Computed values

| crystal | space group | functional | remark | highest-frequency Γ mode without LO–TO splitting [cm^-1] |
|---|---|---|---|---|
| Sc4TiNbIn6 | I4/mmm | DFT (r2SCAN) | without LO-TO splitting | 257 |